Simulation summary

According to BEEF-vdW, a (001)-oriented MnCoPt₂Ni₂ surface in P2/m, monoclinic (6.3 Å film) has an electron work function of 5.18 eV.

According to LDA, the (11-20) surface of TiCuAl in P-6m2 (10.5 Å film) has an electron work function of 4.58 eV.

At the GGA-PBEsol level, the (010) surface of Sn2Ge3SeTe4 in Imm2 (12.0 Å film) shows an E_vac − E_CBM of 3.81 eV.

At the GGA-PBEsol level, Mn₃CrPt₁₂ in Im3̄m, cubic shows an electronic DOS in a window of about ±0.4 eV centered on the Fermi energy of 0.938 states/eV per atom, a spin polarisation in the vicinity of the Fermi level of 46.01 %, a largest local spin magnetic moment μ_spin of 3.696 μ_B, a MCA energy (positive for easy-axis anisotropy) of 0.000 meV atom⁻¹, a magnetocrystalline anisotropy constant K (K > 0 for an easy axis) of 0.000 MJ/m³ and a μ_orb of the most magnetic element of 0.048 μ_B.

At the HSE level, a neutral P interstitial (Pᵢ) in Al₈NP₇ in P4̄m2, tetragonal (64-atom cell, from the pure elements) (remark: doubtful: it includes the strain energy of another functional's geometry) shows a ΔEf of 3.40 eV.

At the r²SCAN level, a neutral Cu vacancy in BaCu2Si in R-3m (32-atom cell) shows an average outward breathing displacement of the defect's nearest neighbours of -0.004 Å and a maximum host-atom displacement Δr_max of 0.219 Å.

At the HSE level, a (101̄0)-oriented MnCoGe surface in P6̄2m, hexagonal (10.5 Å film) shows a magnetic moment of 1.62 μB per atom.

At the PBEsol+D3 level, a (100)-oriented ordered In₀.₈Ga₀.₂P₀.₈As₀.₂ surface in I4̄m2, tetragonal (6.2 Å film) shows an E_vac − E_CBM of 4.71 eV.

According to PET-OMat-S (machine-learned potential), ordered Rb₂In₀.₅Ga₂.₅ in Imm2, orthorhombic has a maximum zone-centre vibrational frequency of the computational cell of 227.8 cm^-1.

According to r2SCAN+rVV10, Sc₈FeCu₂ in C2/m, monoclinic has an electronic DOS in a window of about ±0.4 eV centered on the Fermi energy of 0.691 states/eV per atom.

According to MS-B86bl, a sheet of SnPt3S2Se6 in Pm (1 layer) (remark: doubtful) has an E_vac − E_CBM of 4.38 eV.

According to AM05, Fe2CoPt3 in P4/mmm has an electronic DOS in a window of about ±0.4 eV centered on the Fermi energy of 0.951 states/eV per atom, a spin polarisation in the vicinity of the Fermi level of -49.55 % and a largest local spin magnetic moment μ_spin of 2.942 μ_B.

At the MACE-MPA-0 (machine-learned potential) level, the (100) surface of Sc4SiPS2 in I-4m2 (13.1 Å film) shows a surface formation energy of 0.73 J m⁻².

According to SevenNet-l3i5 (machine-learned potential), a (110)-oriented PbSe₂ surface in Pa3̄, cubic (10.1 Å film) has a surface formation energy of 0.17 J m⁻².

At the HSE level, a neutral missing Ni atom (v_Ni) (next to 8 Ir and 4 Ni) in Ir₄Ni₅ in I4/mmm, tetragonal (27-atom cell) shows an electronic DOS in a window of about ±0.4 eV centered on the Fermi energy of 0.902 states/eV per atom.

At the optB88-vdW level, Hf3SSe3Te2 in P3m1 shows an electronic DOS in a window of about ±0.4 eV centered on the Fermi energy of 0.204 states/eV per atom.

According to HSE03, a (100)-oriented Ag₂AlBSe₄ surface in I4̄, tetragonal (5.8 Å film) has an ionization potential (IP) of 6.31 eV.

At the r²SCAN level, a neutral missing O atom (v_O) (next to 5 Li and 1 Np) in Li₄NpO₅ in I4/m, tetragonal (30-atom cell) shows a net spin magnetic moment per cell of 5 μ_B and a largest local spin magnetic moment μ_spin of 2.135 μ_B.

According to HSE, Se on the Cl site (Se_Cl) in a sheet of ZrBrCl (25% Se) has a calculated gap between the highest occupied and lowest unoccupied levels of 0.644 eV, a net spin magnetic moment per cell of 1 μ_B and a largest local spin magnetic moment μ_spin of 0.410 μ_B.

At the GGA-PBEsol level, a (110)-oriented ordered PbSnS₀.₅Se₁.₅ surface in P4mm, tetragonal (9.0 Å film) shows a surface formation energy of 0.29 J m⁻².

According to HSE, ZrNbMoIr in F4̄3m, cubic has a ν (Hill average) of 0.297.

At the r2SCAN+D3(BJ) level, W4Te3S5 in Pm shows a cell volume per atom of 21.4 Å3/atom.

According to PET-MAD-S 1.6 (machine-learned potential), a (001)-oriented Sc₂Se₃ surface in Fddd, orthorhombic (22.8 Å film) has a surface formation energy of 0.52 J m⁻².

At the HSE level, a (110)-oriented MnP-type ZrTe surface (10.0 Å film) shows an electron work function of 3.78 eV.